Computed values

Ca2Pd(PO4)2 (space group C2/m, monoclinic), holes in the valence band by HSE06 with spin–orbit coupling (remark: The holes are so heavy that they may hop rather than move in bands, which the calculation assumes) => thermopower S with 1e+18 carriers/cm³ at 600 K 800 uV/K, thermopower S with 1e+19 carriers/cm³ at 600 K 601 uV/K, thermopower S with 1e+20 carriers/cm³ at 600 K 402 uV/K, thermopower S with 1e+21 carriers/cm³ at 600 K 198 uV/K
LaCuS2 (space group P21/c, monoclinic), holes in the valence band by HSE06 with spin–orbit coupling => thermopower S with 1e+18 carriers/cm³ at 600 K 551 uV/K, thermopower S with 1e+19 carriers/cm³ at 600 K 355 uV/K, thermopower S with 1e+20 carriers/cm³ at 600 K 179 uV/K, thermopower S with 1e+21 carriers/cm³ at 600 K 80 uV/K
Cd2Sn2Sb3As (space group C2, monoclinic), holes in the valence band by HSE06 with spin–orbit coupling => thermopower S with 1e+18 carriers/cm³ at 600 K -30 uV/K, thermopower S with 1e+19 carriers/cm³ at 600 K 212 uV/K, thermopower S with 1e+20 carriers/cm³ at 600 K 134 uV/K
TlSe-type InGaTe2, CB electrons by HSE06 with spin–orbit coupling => thermopower S with 1e+18 carriers/cm³ at 600 K 21 uV/K, thermopower S with 1e+19 carriers/cm³ at 600 K -15 uV/K, thermopower S with 1e+20 carriers/cm³ at 600 K -144 uV/K, thermopower S with 1e+21 carriers/cm³ at 600 K -43 uV/K
Mg2Ge2As3P (space group C2, monoclinic), CB electrons by r²SCAN with spin–orbit coupling => thermopower S with 1e+18 carriers/cm³ at 600 K -628 uV/K, thermopower S with 1e+19 carriers/cm³ at 600 K -435 uV/K, thermopower S with 1e+20 carriers/cm³ at 600 K -262 uV/K, thermopower S with 1e+21 carriers/cm³ at 600 K -118 uV/K
Cd5Te4Se (space group P3m1, trigonal), CB electrons by r²SCAN with spin–orbit coupling (remark: The undoped crystal's own electrons and holes change the coefficient by 10 μV/K or more up to 10¹⁸ per cm³ at 900 K, and the second set's often at heavier doping and lower temperature too. Those values hang on the gap, and on giving electrons and holes the same relaxation time. r2SCAN usually makes a gap too narrow. HSE06 gives these bands a gap of 0.89 eV) => thermopower S with 1e+18 carriers/cm³ at 600 K -313 uV/K, thermopower S with 1e+19 carriers/cm³ at 600 K -136 uV/K, thermopower S with 1e+20 carriers/cm³ at 600 K -38 uV/K
SbS (space group P-3m1, trigonal), holes in the valence band by r²SCAN with spin–orbit coupling (remark: The undoped crystal's own electrons and holes change the coefficient by 10 μV/K or more up to 10²⁰ per cm³ at 300 K, up to 10²⁰ at 600 K and up to 10²⁰ at 900 K, and the second set's often at heavier doping and lower temperature too. Those values, of which some even have their sign reversed, hang on the gap, and on giving electrons and holes the same relaxation time. r2SCAN usually makes a gap too narrow. HSE06 gives these bands a gap of 0.05 eV) => thermopower S with 1e+18 carriers/cm³ at 600 K -30 uV/K, thermopower S with 1e+19 carriers/cm³ at 600 K -27 uV/K, thermopower S with 1e+20 carriers/cm³ at 600 K 10 uV/K, thermopower S with 1e+21 carriers/cm³ at 600 K 36 uV/K
GeSiO4 (space group I-4, tetragonal), holes in the valence band by HSE06 with spin–orbit coupling (remark: The holes are so heavy that they may hop rather than move in bands, which the calculation assumes) => thermopower S with 1e+18 carriers/cm³ at 600 K 914 uV/K, thermopower S with 1e+19 carriers/cm³ at 600 K 715 uV/K, thermopower S with 1e+20 carriers/cm³ at 600 K 517 uV/K, thermopower S with 1e+21 carriers/cm³ at 600 K 318 uV/K
LiNdGe (space group P-62m, hexagonal), holes in the valence band by r²SCAN with spin–orbit coupling (remark: The undoped crystal's own electrons and holes change the coefficient by 10 μV/K or more up to 10²⁰ per cm³ at 300 K, up to 10²⁰ at 600 K and up to 10²¹ at 900 K, and the second set's often at heavier doping and lower temperature too. Those values, of which some even have their sign reversed, hang on the overlap, and on giving electrons and holes the same relaxation time. r2SCAN can close a real gap. In the DFT code and without spin-orbit coupling, HSE06 gives these bands no gap) => thermopower S with 1e+18 carriers/cm³ at 600 K -42 uV/K, thermopower S with 1e+19 carriers/cm³ at 600 K -33 uV/K, thermopower S with 1e+20 carriers/cm³ at 600 K 57 uV/K, thermopower S with 1e+21 carriers/cm³ at 600 K 101 uV/K
HfTi2Ni3PdAs4 (space group Pm, monoclinic), CB electrons by r²SCAN with spin–orbit coupling (remark: The undoped crystal's own electrons and holes change the coefficient by 10 μV/K or more up to 10²¹ per cm³ at 300 K, up to 10²¹ at 600 K and up to 10²¹ at 900 K, and the second set's often at heavier doping and lower temperature too. Those values hang on the overlap, and on giving electrons and holes the same relaxation time. r2SCAN can close a real gap. HSE06 gives these bands no gap) => thermopower S with 1e+18 carriers/cm³ at 600 K -6 uV/K, thermopower S with 1e+19 carriers/cm³ at 600 K -6 uV/K, thermopower S with 1e+20 carriers/cm³ at 600 K -14 uV/K, thermopower S with 1e+21 carriers/cm³ at 600 K -62 uV/K
AgBiMo2O8 (space group I-4, tetragonal), holes in the valence band by HSE06 with spin–orbit coupling (remark: The holes are so heavy that they may hop rather than move in bands, which the calculation assumes) => thermopower S with 1e+18 carriers/cm³ at 600 K 824 uV/K, thermopower S with 1e+19 carriers/cm³ at 600 K 626 uV/K, thermopower S with 1e+20 carriers/cm³ at 600 K 428 uV/K, thermopower S with 1e+21 carriers/cm³ at 600 K 230 uV/K
half-Heusler VCoSn, holes in the valence band by r²SCAN with spin–orbit coupling (remark: The undoped crystal's own electrons and holes change the coefficient by 10 μV/K or more up to 10¹⁸ per cm³ at 600 K and up to 10¹⁹ at 900 K, and the second set's often at heavier doping and lower temperature too. Those values hang on the gap, and on giving electrons and holes the same relaxation time) => thermopower S with 1e+18 carriers/cm³ at 600 K 791 uV/K, thermopower S with 1e+19 carriers/cm³ at 600 K 656 uV/K, thermopower S with 1e+20 carriers/cm³ at 600 K 459 uV/K, thermopower S with 1e+21 carriers/cm³ at 600 K 266 uV/K
Cu2InAlSe4 (space group I-4, tetragonal), holes in the valence band by HSE06 with spin–orbit coupling => thermopower S with 1e+18 carriers/cm³ at 600 K 660 uV/K, thermopower S with 1e+19 carriers/cm³ at 600 K 462 uV/K, thermopower S with 1e+20 carriers/cm³ at 600 K 273 uV/K, thermopower S with 1e+21 carriers/cm³ at 600 K 123 uV/K
La2AuP2O (space group C2/m, monoclinic), CB electrons by HSE06 with spin–orbit coupling => thermopower S with 1e+18 carriers/cm³ at 600 K -63 uV/K, thermopower S with 1e+19 carriers/cm³ at 600 K -182 uV/K, thermopower S with 1e+20 carriers/cm³ at 600 K -193 uV/K, thermopower S with 1e+21 carriers/cm³ at 600 K -61 uV/K
LaY3(BO3)4 (space group R32, rhombohedral), holes in the valence band by HSE06 with spin–orbit coupling => thermopower S with 1e+18 carriers/cm³ at 600 K 697 uV/K, thermopower S with 1e+19 carriers/cm³ at 600 K 500 uV/K, thermopower S with 1e+20 carriers/cm³ at 600 K 306 uV/K, thermopower S with 1e+21 carriers/cm³ at 600 K 144 uV/K
Cs3CdCl5 (space group I4/mcm), electrons by r²SCAN with spin–orbit coupling => thermopower S with 1e+18 carriers/cm³ at 600 K -512 uV/K, thermopower S with 1e+19 carriers/cm³ at 600 K -316 uV/K, thermopower S with 1e+20 carriers/cm³ at 600 K -139 uV/K, thermopower S with 1e+21 carriers/cm³ at 600 K -17 uV/K